Relaxed structures from a DFT study of interstitial O near the interface of amorphous ZrO2 on amorphous Al2O3

They can include metastable forms and reference structures, such as a clean host or a free molecule. Learned potentials proposed many of the starting structures, and made any amorphous part.

A periodic cell (Al52O159Zr40, charge -1, net moment 1 μB), relaxed in r2SCAN:
251
Lattice="11 0 0 0 11 0 0 0 23.5601" pbc="T T T"
Al 3.294 7.144 0.113
O 0.723 4.506 0.173
Zr 0.041 6.556 0.195
Zr 4.647 2.238 0.413
Zr 1.124 9.468 0.404
O 9.608 3.095 0.526
O 7.137 7.267 0.516
O 2.344 0.142 0.618
O 3.743 5.414 0.567
Zr 8.138 1.779 0.82
O 8.865 10.892 0.968
O 10.139 8.282 1.091
Zr 8.077 8.939 1.066
Zr 4.525 9.985 1.088
O 1.708 7.538 1.295
O 4.419 7.785 1.435
O 7.425 4.985 1.609
O 0.872 1.938 1.672
O 6.403 9.913 1.786
Zr 5.332 5.784 1.924
O 4.385 1.065 2.006
O 5.01 3.654 1.992
O 10.226 5.854 2.146
Zr 0.033 3.798 2.184
O 0.82 9.773 2.445
O 7.027 1.534 2.573
Zr 2.115 0.597 2.79
O 3.388 9.877 2.759
Zr 10.642 8.019 3.113
O 8.51 8.975 3.121
O 1.607 4.31 3.156
Zr 2.961 7.943 3.304
Zr 8.286 5.312 3.416
O 3.91 6.156 3.396
O 6.636 6.682 3.404
Zr 5.205 2.392 3.578
O 9.492 3.582 3.566
Zr 7.344 10.729 3.642
O 1.258 7.015 3.978
O 9.117 0.701 4.099
O 3.312 1.626 4.124
O 6.92 3.859 4.196
O 9.363 6.935 4.408
O 1.007 0.764 4.485
O 5.976 9.454 4.474
O 4.379 3.928 4.659
Zr 2.628 5.036 4.705
Zr 7.443 7.894 4.912
Zr 8.374 2.445 4.972
O 10.85 8.927 5.01
O 6.538 1.312 5.075
O 3.378 8.386 5.223
Zr 10.414 10.84 5.491
O 8.352 9.77 5.587
O 7.526 5.899 5.688
O 1.797 3.462 5.758
Zr 2.368 1.464 6.006
Zr 5.797 4.717 5.987
Zr 10.839 7.116 6.167
Zr 4.749 9.449 6.218
O 4.162 0.421 6.28
O 9.972 1.853 6.254
O 10.214 5.142 6.309
O 4.207 5.942 6.444
O 1.608 5.95 6.351
O 7.721 3.371 6.682
O 6.499 8.262 6.681
O 1.313 10.917 6.802
O 4.762 3.217 7.133
Zr 0.849 4.215 7.45
O 1.103 8.127 7.45
Zr 5.74 1.411 7.522
Zr 8.48 5.153 7.512
O 9.225 7.43 7.546
O 9.928 10.421 7.543
Zr 7.816 9.657 7.579
Zr 2.94 6.966 7.749
O 7.771 0.786 7.753
O 5.844 10.327 7.925
O 1.626 2.33 7.977
O 6.425 5.159 7.955
O 3.784 8.806 8.031
Zr 9.546 1.578 8.249
O 10 3.672 8.406
Zr 0.754 9.866 8.429
O 2.5 4.988 8.6
O 0.212 5.961 8.797
O 4.03 0.943 8.854
Zr 4.836 4.309 8.96
O 6.097 2.539 9.184
O 4.42 6.302 9.401
O 10.991 0.719 9.535
O 8.62 5.575 9.55
O 8.425 9.271 9.482
Zr 4.378 10.081 9.701
Zr 2.254 1.635 9.808
Zr 9.519 7.431 9.838
O 2.175 10.399 9.838
O 2.13 7.428 9.903
O 0.029 8.773 10.085
O 8.961 2.18 10.157
O 3.548 3.163 10.21
O 5.848 8.609 10.287
O 0.846 3.706 10.549
Zr 1.765 5.596 10.493
O 5.996 0.115 10.6
Zr 9.612 4.042 10.613
Zr 5.331 2.048 10.985
O 5.626 4.231 11.001
Zr 4.687 7.173 11.133
O 10.675 6.068 11.199
Zr 7.366 9.702 11.185
O 3.681 0.937 11.428
O 3.614 8.931 11.407
Zr 10.201 0.91 11.484
O 8.545 7.87 11.587
Zr 1.524 9.005 11.552
O 1.304 1.458 11.77
O 8.275 0.386 11.97
O 3.136 6.055 12.078
O 8.318 4.477 12.177
O 10.255 2.796 12.289
Al 0.98 3.21 12.311
Al 6.598 4.804 12.273
O 6.3 6.564 12.254
O 10.958 10.143 12.317
O 6.355 2.159 12.836
Al 2.724 1.136 12.922
Al 10.793 6.301 12.949
O 1.129 7.503 13.009
Al 7.654 7.402 13.114
O 0.798 4.823 13.18
O 7.032 9.136 13.167
O 2.1 10.422 13.421
Al 8.073 1.392 13.485
O 2.311 2.901 13.492
O 9.152 6.346 13.738
Al 2.747 6.626 13.769
O 4.177 0.68 13.945
O 9.813 0.776 13.866
O 6.651 4.636 14.046
O 3.564 8.199 14.142
Al 0.306 10.688 14.079
Al 8.43 4.581 14.159
Al 5.585 1.595 14.348
O 8.631 2.842 14.444
Al 3.569 10.006 14.47
O 4.402 5.883 14.576
O 6.99 0.526 14.672
Al 1.573 4.083 14.813
Al 6.86 9.753 14.823
O 6.804 7.335 14.903
O 0.879 1.218 15.046
Al 10.224 2.145 15.058
O 1.977 5.845 15.237
Al 4.937 7.55 15.155
Al 5.415 4.649 15.281
O 10.843 3.867 15.434
O 5.195 9.505 15.422
O 10.813 9.669 15.438
O 5.22 2.862 15.544
O 8.225 9.228 15.826
O 8.448 5.214 15.97
O 2.998 10.72 15.997
Al 8.204 7.359 16.087
Al 2.192 1.314 16.223
O 2.39 3.179 16.158
O 9.975 7.113 16.407
O 9.653 1.254 16.491
Al 10.248 5.198 16.605
Al 9.334 10.45 16.561
Al 0.05 8.487 16.739
O 4.323 7.358 16.816
O 5.85 4.921 17.04
Al 2.267 6.268 16.984
Al 4.324 10.305 17.193
Al 5.494 2.421 17.303
O 5.255 0.752 17.401
O 1.625 7.933 17.366
O 7.239 2.863 17.518
Al 7.631 4.668 17.485
O 0.719 5.515 17.53
Al 8.518 1.686 17.736
O 7.352 7.185 17.662
O 8.008 0.012 17.789
O 2.459 1.537 17.934
O 10.334 9.731 17.865
Al 2.523 3.381 17.957
Al 5.604 7.629 17.98
O 9.59 4.365 18.098
O 3.185 5.176 18.053
O 5.543 9.356 18.185
O 2.979 10.069 18.434
O 4.399 3.167 18.568
Al 4.892 4.985 18.623
Al 2.116 8.665 18.913
Al 6.901 10.237 18.881
O 1.152 3.553 19.134
Al 0.14 5.061 19.218
O 7.611 5.133 19.215
O 9.146 2.055 19.307
O 5.285 6.595 19.341
Al 8.018 6.965 19.431
Al 2.658 0.51 19.466
Al 10.65 10.388 19.514
O 9.751 6.832 19.65
O 7.701 8.859 19.667
O 0.838 0.64 19.764
Al 8.803 3.844 19.755
O 0.659 8.985 19.872
O 6.674 0.428 20.239
O 1.129 6.236 20.179
O 3.036 7.927 20.192
Al 0.968 2.321 20.398
O 5.319 4.447 20.439
O 2.729 2.016 20.467
Al 3.962 3.221 20.587
Al 0.001 7.54 20.628
Al 8.252 1.274 20.689
O 10.236 4.234 20.742
O 9.44 10.816 20.693
O 3.723 10.647 20.789
O 7.774 3.052 20.97
Al 2.693 6.314 21.03
O 7.255 6.967 21.129
Al 5.71 6.092 21.166
Al 5.272 0.28 21.439
O 2.971 4.527 21.362
Al 7.261 8.703 21.375
Al 3.956 8.886 21.404
O 5.051 2.228 21.605
O 5.665 9.366 21.658
Al 6.372 3.469 21.845
O 4.323 6.955 21.948
O 0.444 2.433 22.113
O 0.067 8.034 22.332
O 8.361 1.116 22.446
Al 10.332 3.856 22.567
O 6.389 5.086 22.576
O 8.391 9.257 22.573
Al 9.423 10.716 22.553
O 1.954 6.347 22.682
O 9.408 5.498 22.965
O 0.123 10.969 23.035
Al 2.485 4.545 23.133
O 3.117 8.929 23.067
O 5.111 0.334 23.228
O 2.762 2.77 23.447
Al 1.266 1.51 23.493
O 6.579 2.734 23.513
Al 7.736 5.708 23.541

A periodic cell (Al52O159Zr40, net moment 2 μB), relaxed in r2SCAN:
251
Lattice="11 0 0 0 11 0 0 0 23.5601" pbc="T T T"
Al 3.287 7.142 0.12
O 0.711 4.499 0.165
Zr 0.036 6.548 0.193
Zr 4.638 2.225 0.399
Zr 1.115 9.461 0.383
O 9.599 3.091 0.521
O 7.092 7.247 0.537
O 2.34 0.13 0.618
O 3.741 5.412 0.574
Zr 8.129 1.771 0.81
O 8.835 10.88 0.985
O 10.109 8.264 1.085
Zr 8.052 8.928 1.065
Zr 4.505 9.983 1.097
O 1.69 7.549 1.306
O 4.402 7.785 1.451
O 7.436 4.974 1.595
O 0.853 1.918 1.667
O 6.382 9.899 1.799
Zr 5.358 5.782 1.887
O 4.372 1.049 1.999
O 5.015 3.639 1.986
O 10.212 5.832 2.144
Zr 0.012 3.774 2.155
O 0.781 9.798 2.423
O 7.021 1.516 2.575
Zr 2.093 0.58 2.783
O 3.371 9.86 2.799
O 1.624 4.292 3.085
Zr 10.657 8.045 3.087
O 8.501 8.979 3.127
Zr 2.991 7.92 3.331
Zr 8.311 5.314 3.388
O 3.932 6.136 3.386
O 6.651 6.671 3.398
Zr 5.208 2.36 3.551
O 9.5 3.569 3.566
Zr 7.354 10.723 3.634
O 1.27 7.043 3.933
O 9.117 0.701 4.113
O 3.313 1.592 4.12
O 6.939 3.849 4.183
O 9.374 6.947 4.397
O 1.004 0.748 4.498
O 5.968 9.447 4.476
Zr 2.642 4.971 4.624
O 4.395 3.881 4.65
Zr 7.443 7.884 4.908
Zr 8.384 2.446 4.979
O 10.865 8.932 5.004
O 6.552 1.31 5.092
O 3.386 8.29 5.346
Zr 10.412 10.833 5.498
O 8.366 9.761 5.603
O 1.788 3.421 5.708
O 7.536 5.902 5.686
Zr 5.843 4.664 5.94
Zr 2.379 1.446 5.992
Zr 10.817 7.111 6.124
O 1.58 5.931 6.218
Zr 4.786 9.476 6.219
O 4.183 0.439 6.305
O 9.978 1.865 6.269
O 10.189 5.131 6.295
O 4.251 5.923 6.335
O 7.669 3.391 6.686
O 6.515 8.273 6.691
O 1.365 10.87 6.805
O 4.786 3.229 7.135
Zr 0.823 4.19 7.363
Zr 5.782 1.431 7.522
Zr 8.475 5.17 7.519
Zr 2.999 6.983 7.47
O 1.095 8.063 7.455
O 9.241 7.395 7.553
Zr 7.849 9.651 7.594
O 9.972 10.406 7.551
O 7.808 0.782 7.782
O 5.861 10.337 7.925
O 1.596 2.319 7.969
O 6.395 5.243 7.953
O 3.79 8.792 8.021
Zr 9.596 1.566 8.275
O 10.003 3.685 8.412
O 2.527 5.003 8.37
Zr 0.823 9.854 8.427
O 0.275 5.926 8.816
O 4.082 0.991 8.903
Zr 4.879 4.329 8.933
O 6.127 2.576 9.181
O 4.132 6.282 9.534
O 8.491 9.274 9.501
O 0.026 0.678 9.553
O 8.585 5.576 9.555
Zr 4.399 10.074 9.67
Zr 2.263 1.658 9.814
O 2.227 10.426 9.827
Zr 9.516 7.385 9.875
O 1.954 7.569 10.05
O 0.108 8.696 10.114
O 9.013 2.174 10.164
O 3.484 3.289 10.159
O 5.875 8.576 10.247
Zr 2.003 5.511 10.309
O 5.986 0.103 10.624
O 0.906 3.791 10.568
Zr 9.625 4.079 10.631
Zr 5.345 2.061 10.978
O 5.622 4.247 10.996
O 10.63 6.044 11.195
Zr 4.729 7.211 11.206
Zr 7.39 9.71 11.19
O 3.66 8.959 11.41
Zr 10.216 0.945 11.503
O 3.675 1.055 11.452
O 8.55 7.877 11.598
Zr 1.558 9.012 11.667
O 1.31 1.502 11.772
O 8.28 0.394 11.969
O 3.117 6.104 12.057
O 8.311 4.462 12.172
O 10.286 2.848 12.277
Al 1.008 3.274 12.328
Al 6.599 4.786 12.285
O 6.33 6.554 12.268
O 10.961 10.155 12.311
O 6.352 2.169 12.827
Al 10.801 6.296 12.935
Al 2.722 1.183 12.951
Al 7.671 7.4 13.135
O 1.106 7.527 13.067
O 0.804 4.846 13.239
O 7.027 9.134 13.157
O 2.104 10.439 13.422
Al 8.073 1.4 13.486
O 2.321 2.931 13.515
O 9.153 6.338 13.733
O 9.832 0.807 13.841
Al 2.727 6.618 13.779
O 4.176 0.685 13.95
O 6.652 4.632 14.054
O 3.561 8.202 14.119
Al 0.303 10.704 14.09
Al 8.432 4.589 14.172
Al 5.584 1.602 14.348
O 8.636 2.848 14.438
Al 3.578 10.014 14.478
O 4.404 5.886 14.551
O 6.99 0.528 14.66
Al 1.568 4.098 14.848
Al 6.856 9.754 14.82
O 6.805 7.338 14.902
O 0.884 1.225 15.05
Al 10.227 2.158 15.069
Al 4.931 7.551 15.15
Al 5.406 4.652 15.282
O 1.994 5.851 15.268
O 5.191 9.501 15.41
O 10.805 9.677 15.436
O 5.214 2.866 15.541
O 10.839 3.866 15.463
O 8.219 9.229 15.823
O 8.444 5.22 15.975
O 2.993 10.72 16.003
Al 8.2 7.36 16.097
Al 2.19 1.317 16.239
O 2.389 3.18 16.177
O 9.972 7.119 16.41
O 9.638 1.248 16.481
Al 10.245 5.207 16.619
Al 9.325 10.447 16.568
Al 0.05 8.49 16.737
O 4.318 7.349 16.81
O 5.839 4.921 17.041
Al 2.27 6.275 17.008
Al 4.312 10.312 17.208
Al 5.487 2.424 17.304
O 5.252 0.754 17.394
O 1.623 7.941 17.372
O 7.234 2.864 17.514
Al 7.623 4.67 17.487
O 0.714 5.525 17.546
Al 8.508 1.683 17.734
O 7.344 7.18 17.665
O 8.002 0.008 17.794
O 2.456 1.536 17.949
O 10.331 9.73 17.865
Al 2.52 3.382 17.973
Al 5.596 7.626 17.98
O 9.581 4.371 18.106
O 3.18 5.179 18.079
O 5.533 9.354 18.181
O 2.972 10.072 18.445
O 4.396 3.165 18.576
Al 4.89 4.982 18.632
Al 2.107 8.669 18.922
Al 6.892 10.231 18.882
O 1.144 3.553 19.14
Al 0.131 5.061 19.227
O 7.596 5.127 19.22
O 9.134 2.051 19.306
O 5.284 6.596 19.348
Al 8.005 6.957 19.438
Al 2.647 0.509 19.479
Al 10.641 10.386 19.513
O 9.737 6.832 19.663
O 7.683 8.848 19.669
O 0.826 0.639 19.769
Al 8.792 3.839 19.755
O 0.649 8.985 19.879
O 6.663 0.423 20.241
O 1.113 6.232 20.199
O 3.026 7.921 20.196
Al 0.956 2.319 20.4
O 5.312 4.443 20.449
O 2.718 2.014 20.479
Al 3.953 3.218 20.592
Al 10.989 7.542 20.634
Al 8.242 1.269 20.688
O 10.226 4.228 20.743
O 9.425 10.804 20.691
O 3.709 10.642 20.8
O 7.77 3.047 20.98
Al 2.682 6.31 21.036
O 7.25 6.956 21.148
Al 5.698 6.09 21.172
Al 5.264 0.27 21.441
O 2.966 4.524 21.371
Al 7.248 8.695 21.376
Al 3.947 8.879 21.407
O 5.039 2.222 21.614
O 5.655 9.36 21.659
Al 6.361 3.466 21.843
O 4.313 6.954 21.957
O 0.432 2.425 22.114
O 0.073 8.042 22.341
O 8.353 1.101 22.448
Al 9.413 10.7 22.543
Al 10.323 3.852 22.556
O 6.369 5.079 22.589
O 8.378 9.242 22.58
O 1.948 6.343 22.695
O 9.403 5.502 22.959
O 0.107 10.966 23.037
Al 2.479 4.54 23.139
O 3.111 8.925 23.075
O 5.107 0.32 23.233
Al 1.256 1.502 23.486
O 6.571 2.724 23.513
O 2.75 2.763 23.454
Al 7.729 5.712 23.522

A periodic cell (Al52O159Zr40, charge +2), relaxed in r2SCAN:
251
Lattice="11 0 0 0 11 0 0 0 23.5601" pbc="T T T"
O 0.69 4.513 0.104
Zr 0 6.54 0.184
Zr 1.112 9.477 0.273
Zr 4.597 2.242 0.422
O 2.315 0.144 0.5
O 9.581 3.092 0.516
O 3.827 5.372 0.503
O 6.915 7.175 0.521
Zr 8.087 1.788 0.782
O 9.838 8.145 0.999
Zr 7.896 8.858 1.013
Zr 4.399 10.004 1.047
O 1.346 7.658 1.425
O 8.5 10.903 1.367
O 4.287 7.75 1.452
O 0.823 1.915 1.615
O 7.439 4.946 1.573
O 6.208 9.778 1.778
Zr 5.404 5.744 1.884
O 4.295 1.026 1.985
O 4.986 3.624 2.032
Zr 10.977 3.766 2.132
O 10.184 5.737 2.081
O 0.572 9.976 2.221
O 6.944 1.604 2.563
Zr 2.002 0.589 2.74
O 3.189 9.815 2.723
O 1.672 4.275 2.947
Zr 10.644 8.202 2.893
O 8.454 8.96 3.083
Zr 2.994 7.875 3.291
Zr 8.355 5.344 3.358
O 3.964 6.095 3.382
O 6.676 6.686 3.358
Zr 7.427 10.771 3.372
Zr 5.19 2.3 3.583
O 9.539 3.586 3.621
O 1.209 7.094 3.897
O 3.304 1.518 4.124
O 9.034 0.69 4.241
O 6.988 3.909 4.179
O 9.456 6.995 4.305
O 0.953 0.763 4.449
Zr 2.728 4.821 4.498
O 6.071 9.619 4.46
O 4.444 3.798 4.721
O 10.989 9.06 4.794
Zr 7.496 7.941 4.854
Zr 8.379 2.49 5.029
O 6.487 1.477 5.19
O 3.453 8.29 5.271
Zr 10.416 10.814 5.545
O 1.728 3.347 5.591
O 7.619 5.972 5.644
Zr 0.12 7.16 5.725
O 8.577 9.54 5.717
Zr 5.921 4.722 5.904
Zr 2.356 1.401 5.96
O 1.703 5.855 5.98
Zr 4.839 9.516 6.137
O 10.072 1.969 6.288
O 4.258 5.866 6.346
O 4.184 0.474 6.426
O 10.259 5.405 6.445
O 6.468 8.306 6.613
O 7.739 3.509 6.702
O 1.348 10.833 6.73
O 4.98 3.294 7.194
Zr 0.767 4.154 7.179
Zr 2.99 6.979 7.349
O 1.073 8.062 7.296
Zr 5.909 1.473 7.458
Zr 8.495 5.303 7.551
Zr 7.918 9.532 7.635
O 10.044 10.417 7.613
O 7.89 0.769 7.668
O 1.663 2.355 7.917
O 6.429 5.45 7.89
O 8.873 7.467 7.881
O 3.739 8.798 7.944
O 5.916 10.35 7.932
Zr 9.66 1.55 8.256
O 10.076 3.726 8.429
O 1.714 5.544 8.387
Zr 0.96 9.845 8.424
Zr 5.212 4.322 8.96
O 4.396 1.197 9.101
O 6.426 2.641 9.21
O 4.015 6.267 9.421
Zr 4.446 10.109 9.473
O 2.446 10.735 9.541
O 0.132 0.713 9.56
O 3.322 3.71 9.612
O 8.487 5.491 9.625
O 8.514 9.437 9.632
Zr 2.311 1.808 9.8
Zr 9.268 7.408 9.918
O 10.924 8.71 9.945
O 9.045 2.123 10.139
O 5.908 8.53 10.129
O 0.075 6.004 10.191
O 1.325 8.365 10.157
Zr 2.232 5.26 10.289
Zr 9.612 4.015 10.599
O 1.032 3.65 10.677
Zr 5.598 1.945 10.948
O 5.776 10.94 10.918
O 5.506 4.175 11.056
Zr 4.733 7.249 11.061
O 3.599 8.957 11.207
Zr 7.354 9.714 11.272
O 10.272 6.091 11.421
Zr 10.288 0.851 11.468
O 3.692 1.825 11.498
O 8.364 7.882 11.652
O 1.333 1.402 11.856
O 8.314 0.374 11.971
O 3.008 6.295 11.996
O 10.25 2.765 12.243
O 8.246 4.398 12.177
Zr 1.758 8.937 12.168
Al 6.539 4.744 12.303
O 6.217 6.513 12.257
Al 0.953 3.19 12.411
O 0.075 10.053 12.37
O 6.486 2.164 12.835
Al 2.808 1.312 12.959
Al 10.756 6.251 13.167
Al 7.533 7.369 13.176
O 6.931 9.117 13.21
O 0.733 4.795 13.27
O 1.047 7.439 13.323
Al 8.143 1.403 13.485
O 2.179 10.527 13.527
O 2.269 2.94 13.616
O 4.295 0.675 13.813
O 9.062 6.311 13.761
Al 2.749 6.558 13.825
O 9.867 0.796 13.851
O 3.503 8.255 14.028
O 6.584 4.588 14.073
Al 8.364 4.552 14.183
Al 0.317 10.75 14.152
Al 5.659 1.625 14.324
O 8.659 2.839 14.47
O 4.368 5.888 14.507
Al 3.679 10.093 14.518
O 7.038 0.539 14.688
Al 6.858 9.781 14.842
Al 1.538 4.081 14.916
O 6.754 7.268 14.905
O 0.865 1.232 15.14
Al 10.221 2.151 15.13
Al 4.911 7.566 15.116
Al 5.343 4.633 15.304
O 1.992 5.811 15.301
O 5.195 9.474 15.385
O 10.811 9.661 15.427
O 10.83 3.852 15.526
O 5.187 2.814 15.563
O 8.206 9.185 15.809
O 8.405 5.201 15.982
O 3.117 10.862 16.01
Al 8.179 7.306 16.073
O 2.396 3.203 16.23
Al 2.184 1.368 16.289
O 9.961 7.086 16.361
O 9.617 1.222 16.505
Al 9.285 10.423 16.568
Al 10.211 5.195 16.65
Al 0.028 8.46 16.71
O 4.286 7.319 16.761
O 5.788 4.907 17.045
Al 2.243 6.27 17.036
Al 5.469 2.408 17.346
Al 4.267 10.369 17.316
O 1.607 7.943 17.357
O 7.208 2.867 17.525
Al 7.582 4.679 17.505
O 5.313 0.728 17.597
O 0.677 5.547 17.574
O 7.319 7.145 17.641
Al 8.472 1.67 17.739
O 10.298 9.686 17.835
O 7.967 10.991 17.771
Al 5.565 7.598 17.941
O 2.446 1.55 17.992
Al 2.502 3.4 18.021
O 9.535 4.381 18.124
O 3.142 5.199 18.134
O 5.456 9.317 18.174
O 2.886 10.094 18.448
O 4.356 3.166 18.58
Al 4.856 4.973 18.647
Al 6.792 10.28 18.839
Al 2.063 8.664 18.914
O 1.1 3.567 19.141
Al 0.083 5.072 19.247
O 7.549 5.124 19.248
O 9.095 2.045 19.312
O 5.276 6.591 19.326
Al 7.969 6.979 19.421
Al 10.622 10.382 19.438
Al 2.59 0.527 19.512
O 9.701 6.854 19.643
O 7.601 8.871 19.617
O 0.769 0.651 19.76
Al 8.749 3.83 19.765
O 0.616 8.994 19.871
O 2.992 7.917 20.18
O 6.633 0.426 20.26
O 1.052 6.234 20.253
Al 0.886 2.336 20.392
O 5.265 4.434 20.44
O 2.65 2.029 20.511
Al 3.893 3.226 20.617
Al 10.938 7.561 20.632
O 9.366 10.763 20.578
Al 8.201 1.264 20.693
O 10.19 4.219 20.735
O 3.672 10.658 20.786
O 7.754 3.017 21.012
Al 2.638 6.317 21.034
Al 5.724 6.076 21.122
O 7.242 6.995 21.137
Al 7.194 8.735 21.323
Al 5.224 0.295 21.446
O 2.914 4.549 21.372
Al 3.925 8.902 21.355
O 4.991 2.224 21.607
O 5.611 9.383 21.651
Al 6.319 3.453 21.825
O 4.343 6.953 21.894
O 0.371 2.41 22.102
O 0.051 8.086 22.332
Al 9.442 10.617 22.335
O 8.395 1.017 22.472
Al 10.29 3.859 22.546
O 6.383 5.066 22.527
O 8.301 9.285 22.578
O 1.991 6.41 22.76
O 9.367 5.506 22.924
O 3.122 8.894 23.043
O 0.007 10.951 23.028
Al 2.467 4.555 23.145
O 5.09 0.343 23.233
Al 1.238 1.53 23.448
O 2.722 2.781 23.442
O 6.531 2.72 23.496
Al 7.704 5.691 23.5
Al 3.494 7.094 23.527
